At the DD-r²SCANH level, Ga2Si2S3O3 (P1, triclinic) shows a calculated smallest valence-to-conduction band gap at the same k-point of 3.727 eV.
According to DSH, BaAg2Te2 (I4/mmm, tetragonal) has a calculated smallest valence-to-conduction band gap at the same k-point of 1.529 eV.